DFT results

| crystal | system | functional | remark | result |
|---|---|---|---|---|
| gas-phase proton-transfer reaction RuF5 + CH3CH2OH → Ru(CH3CH2O)F4 + HF | - | transition-state theory with Eckart tunneling on PW6B95-D3(BJ)//ωB97X-D3(BJ) | the same calculation in ωB97M-V missed its lab check on rates; in ωB97M-V at 300 °C it's limited by collisions, so only an upper bound; overstated, as the saddle lies below the reactants | common logarithm of the high-pressure limiting rate coefficient in cm³ molecule⁻¹ s⁻¹ at 100 °C -9.4; common logarithm of the high-pressure limiting rate coefficient in cm³ molecule⁻¹ s⁻¹ at 200 °C -9.4; common logarithm of the high-pressure limiting rate coefficient in cm³ molecule⁻¹ s⁻¹ at 300 °C -9.4; common logarithm of the high-pressure limiting rate coefficient in cm³ molecule⁻¹ s⁻¹ at 400 °C -9.3 |
| gas-phase reaction MoCp2 + SiH(OSiH3)3 → MoH(Si(OSiH3)3)Cp2 | second reactant: a molecular model of a hydride; surface modeled: silica | transition-state theory with Eckart tunneling on ωB97M-V//ωB97X-D3(BJ) | not checked against measurements; spin-contaminated; needs a change of spin, so may be far slower; another path, which needs no crossing of spins, may set the rate | log₁₀ k<sub>∞</sub> at 100 °C (singlet PES, k<sub>∞</sub> in cm³ molec⁻¹ s⁻¹) -18.1; log₁₀ k<sub>∞</sub> at 200 °C (singlet PES, k<sub>∞</sub> in cm³ molec⁻¹ s⁻¹) -17.6; log₁₀ k<sub>∞</sub> at 300 °C (singlet PES, k<sub>∞</sub> in cm³ molec⁻¹ s⁻¹) -17.2; log₁₀ k<sub>∞</sub> at 400 °C (singlet PES, k<sub>∞</sub> in cm³ molec⁻¹ s⁻¹) -16.8 |
| gas-phase conversion of Pt(CH<sub>3</sub>O)F<sub>5</sub> to Pt(CH<sub>3</sub>O)<sub>2</sub>F<sub>4</sub> via protonolysis by CH<sub>3</sub>OH with release of HF | - | transition-state theory with Eckart tunneling on PBE0-D3(BJ)//ωB97X-D3(BJ) | the same calculation in ωB97M-V missed its lab check on rates; a species has a lower, rearranged form; one step's saddle wasn't found in DFT; overstated, as the saddle lies below the reactants; strong spin-orbit coupling is left out | common logarithm of the high-pressure limiting rate coefficient in cm³ molecule⁻¹ s⁻¹ at 100 °C -15.7; common logarithm of the high-pressure limiting rate coefficient in cm³ molecule⁻¹ s⁻¹ at 200 °C -15.3; common logarithm of the high-pressure limiting rate coefficient in cm³ molecule⁻¹ s⁻¹ at 300 °C -15.0; common logarithm of the high-pressure limiting rate coefficient in cm³ molecule⁻¹ s⁻¹ at 400 °C -14.8 |
| gas-phase conversion of SiHI<sub>2</sub>NH<sub>2</sub> to SiI<sub>2</sub>(NH<sub>2</sub>)<sub>2</sub> via protonolysis by NH<sub>3</sub> with release of H<sub>2</sub> | - | transition-state theory with Eckart tunneling on PBE0-D3(BJ)//ωB97X-D3(BJ) | the same calculation in ωB97M-V missed its lab check on rates | common logarithm of the high-pressure limiting rate coefficient in cm³ molecule⁻¹ s⁻¹ at 100 °C -29.6; common logarithm of the high-pressure limiting rate coefficient in cm³ molecule⁻¹ s⁻¹ at 200 °C -26.5; common logarithm of the high-pressure limiting rate coefficient in cm³ molecule⁻¹ s⁻¹ at 300 °C -24.4; common logarithm of the high-pressure limiting rate coefficient in cm³ molecule⁻¹ s⁻¹ at 400 °C -22.9 |